Calculated properties

According to r2SCAN+D3(BJ), HfZr3STe7 (#156) (+1.6% biaxial strain parallel to (0001), zero out-of-plane strain) has a N(E) within ~0.4 eV of E_F of 0.226 states/eV per atom, a strain energy of 4.751 meV/atom and a half-trace of the in-plane stress tensor (compression negative) of 1.586 GPa.
According to r²SCAN, CrNiF6 (R-3) (-2% biaxial strain in the (0001) plane) has a calculated energy band gap of 0.3 eV.